compound & case & functional & remark & result \\
\hline
amorphous carbon hydrogenated to 36 at.% H (model composition C$_{96}$H$_{54}$) & one N2 molecule, bottleneck of a single cell, C17 ring, center 1.58 Å from nearest unperturbed host atom, min. contact N–H 2.01 Å & transition-state theory on r2SCAN+rVV10 & not checked against measurements; the glass is a bond-switching model; for the intact gas, which may also react with the glass; uncertain by an order of magnitude or more; a real film may be far more permeable & log10 P at 25 °C for that cell (dilute-gas permeability P in mol/(m·s·Pa)) -50.1; log10 P at 200 °C for that cell (dilute-gas permeability P in mol/(m·s·Pa)) -37.3; log10 P at 400 °C for that cell (dilute-gas permeability P in mol/(m·s·Pa)) -30.8 \\
an O vacancy near the interface of SiO2 on Si3N4 & 5.2 Å into the amorphous SiO2 from interface 2, at a site bonded to 2 Si & r²SCAN & one site in one model; not converged with the cell's size; the same calculation in HSE06 missed its lab check & U_eff (q = +1) -1.21 eV \\
reaction cyclo[CCHCHCHCH]* → CHCHCHCHC* on Si-terminated tetragonal MoSi2(112) & - & rev-vdW-DF2 & this method missed its lab check; the barrier may be too low, as DFT didn't follow the whole path & activation barrier relative to the adsorbed reactant 0.82 eV \\
SiClOCH(CH$_2$N(CH$_3$)$_2$)(CH$_3$)* → SiOCH(CH$_2$N(CH$_3$)$_2$)(CH$_3$)* + Cl* on the Ni/Si-terminated NiSi(111) surface & - & r2SCAN+rVV10//rev-vdW-DF2 & the same calculation in rev-vdW-DF2 missed its lab check & activation barrier relative to the adsorbed reactant 0.42 eV \\